Computed values

compound, case, functional, remark, "core-level C 1s binding energy (from the vacuum level of the adsorbate-free surface, calibrated to one measured line) [eV]"
surface-hydroxylated m-HfO2(001) (7.6 OH_br/nm²), "C atom (in C12H29N3Ta; bonded to 2 H, N and C; one of 4 alike) of the adsorbed product of the step O-H* + Ta(NtBu)(NEt2)3 → O-Ta(NtBu)(NEt2)2* + HNEt2, areal coverage of 0.95 per square nanometer", HSE06 ΔSCF on r2SCAN+rVV10 geometries, "its lab check passed, but had no case like this; the product may have lower forms", 290.37
surface-hydroxylated m-ZrO2(-111) (4.5 OH_br/nm²), "C atom (bonded to 4 C) of intact adsorbed dicobalt hexacarbonyl tert-butylacetylene, areal coverage of 0.75 per square nanometer", HSE06 ΔSCF on r2SCAN+rVV10 geometries, "its lab check passed, but had no case like this; at best metastable, as a reacted form is lower; less sure, as electrons probably drifted into a level that the hole pulls down", 290.56